Calculated properties

* ordered Hf$_{0.5}$Zr$_{0.5}$O$_{2}$ in Pc, Y dopant on a Hf site paired with a Ti dopant on a Hf site, polar orthorhombic phase, Hf and Zr in alternate (001) planes, charge 0, spin 1/2, about C1 symmetry, nucleus: Y with 7 O at 2.14 to 2.55 Å, part of the defect, 4.67 Å from the atom with the most spin: PBEsol on HSE06 geometries (remark: hardly checked against measurements for such a metal; a lower, rearranged state exists; the isotropic part lacks core polarization) isotropic ⁸⁹Y hyperfine coupling a -0.73 MHz, axial ⁸⁹Y hyperfine coupling b (A∥ = a + 2b) -0.98 MHz